{"compound": "Sn₄PbMgSe₆", "space_group": "P2/m, monoclinic", "system": "neutral vacant Sn site (Va_Sn) (site 2 of 2), 24 atoms per supercell", "method": "DFT (r2SCAN)", "mean outward shift of the defect site's first shell of neighbours [Å]": 0.053, "largest shift of a host atom [Å]": 0.224}
{"compound": "Ni₂PtFe₉", "space_group": "P4/mmm, tetragonal", "system": "neutral vacant Fe site (Va_Fe) (next to 4 Fe and 4 Ni), 24 atoms per supercell", "method": "DFT (PBEsol)", "mean outward shift of the defect site's first shell of neighbours [Å]": -0.072, "largest shift of a host atom [Å]": 0.091}
{"compound": "GaPt₃Sr₂Si₄", "space_group": "P4̄m2, tetragonal", "system": "neutral Ga antisite on the Si site (Ga_Si) (site 2 of 3), 30 atoms per supercell", "method": "DFT (r2SCAN)", "mean outward shift of the defect site's first shell of neighbours [Å]": 0.073, "largest shift of a host atom [Å]": 0.073}
{"compound": "Gd3BiO7", "space_group": "Cmcm", "system": "neutral O vacancy (site 1 of 4), 44-atom cell", "method": "DFT (PBEsol)", "mean outward shift of the defect site's first shell of neighbours [Å]": 0.196, "largest shift of a host atom [Å]": 0.609}
{"compound": "Zn₂MgO₃", "space_group": "P3̄m1, trigonal", "system": "neutral vacant Mg site (Va_Mg), 48 atoms per supercell", "method": "DFT (r2SCAN)", "mean outward shift of the defect site's first shell of neighbours [Å]": 0.138, "largest shift of a host atom [Å]": 0.171}
{"compound": "CaAg2", "space_group": "Imma", "system": "neutral Ca vacancy, 24-atom cell", "method": "DFT (r2SCAN)", "mean outward shift of the defect site's first shell of neighbours [Å]": -0.018, "largest shift of a host atom [Å]": 0.102}
{"compound": "Nb₂Si₃C₅", "space_group": "P3m1, trigonal", "system": "neutral vacant C site (Va_C) (site 2 of 5), 40 atoms per supercell", "method": "DFT (r2SCAN)", "mean outward shift of the defect site's first shell of neighbours [Å]": -0.027, "largest shift of a host atom [Å]": 0.240}
{"compound": "AuPdPt₄", "space_group": "P4/mmm, tetragonal", "system": "neutral Pt antisite on the Pd site (Pt_Pd), 24 atoms per supercell", "method": "DFT (r2SCAN)", "mean outward shift of the defect site's first shell of neighbours [Å]": -0.002, "largest shift of a host atom [Å]": 0.023}
{"compound": "ordered GaTe₀.₁₂₅Se₀.₅S₀.₃₇₅", "space_group": "P3m1, trigonal", "system": "neutral Ga antisite on the Se site (Ga_Se) (site 2 of 4), 48 atoms per supercell", "method": "r²SCAN+D3(BJ)", "mean outward shift of the defect site's first shell of neighbours [Å]": 0.121, "largest shift of a host atom [Å]": 0.165}
{"compound": "Bi₃SbS₃Te₃", "space_group": "Cm, monoclinic", "system": "neutral vacant S site (Va_S) (next to 3 Sb), 30 atoms per supercell", "method": "r²SCAN+D3(BJ)", "mean outward shift of the defect site's first shell of neighbours [Å]": -0.013, "largest shift of a host atom [Å]": 0.510}
{"compound": "ordered Mg₀.₃₇₅Cd₀.₃₇₅Zn₀.₂₅O", "space_group": "Amm2, orthorhombic", "system": "neutral Zn antisite on the Cd site (Zn_Cd) (site 1 of 2), 32 atoms per supercell", "method": "DFT (r2SCAN)", "mean outward shift of the defect site's first shell of neighbours [Å]": -0.088, "largest shift of a host atom [Å]": 0.116}
{"compound": "Bi₂SnIn₉", "space_group": "P4/mmm, tetragonal", "system": "neutral In antisite on the Bi site (In_Bi), 24 atoms per supercell", "method": "DFT (r2SCAN)", "mean outward shift of the defect site's first shell of neighbours [Å]": -0.019}